Calculated properties

Within r2SCAN, Ho1 In1 Tl1 in Cmmm is found to have a bulk modulus of 60 GPa.
Within r2SCAN, Pb1 S2 Sr1 in R-3m is found to have a volume of 27 Å³/atom.
Within HSE06+D3, In7Sb24AsS48 in Cm is found to have a magnetic moment of 0.0 μB/atom.
As8 Cd8 Pd1 Sb8 Sn7 in P1 was studied in r²SCAN+rVV10, where its bulk modulus equals 51 GPa.
Ba3 Ni2 O7 in I4/mmm was studied in r2SCAN, where its formation energy equals -1.9 eV/atom.
Al5 Mn6 Ti1 in Immm was studied in r2SCAN, where its formation energy equals -0.3 eV/atom.
Within HSE06+D3, Ga4 Sb2 Si1 Te1 in I-42m is found to have a volume of 26 Å³/atom.
Nb1 O4 V1 in P21/c was studied in r²SCAN+U, where its shear modulus equals 102 GPa and its Young's modulus equals 264 GPa.
Within B3LYP, Au2 S1 in Pn-3m is found to have a formation energy of -0.3 eV/atom.
Within r²SCAN+U, Bi2 Cu1 Fe1 O6 in R3 is found to have a largest atomic moment of 3.78 μB and a magnetisation of 0.29 T.
Within r2SCAN, MoRu4Al3 in Im-3m is found to have a formation energy of -0.6 eV/atom.
a (101)-oriented Al1 Cd1 Ga1 Te4 surface in I-4 was studied in r²SCAN+rVV10, where its surface energy equals 0.5 J/m2.
Within HSE06, Al1 K2 Na1 P2 in Ibam is found to have a magnetic moment of 0.0 μB/atom.
Within r2SCAN, a (112)-oriented Ni15 Sn4 V1 surface in P4/mmm (spin polarisation off) is found to have a surface energy of 2.0 J/m2.
Within r2SCAN, Dy3 Mo1 O7 in C2221 is found to have a volume of 13 Å³/atom.
Rh8 Ru1 in I4/mmm was studied in r2SCAN, where its formation energy equals 0.0 eV/atom.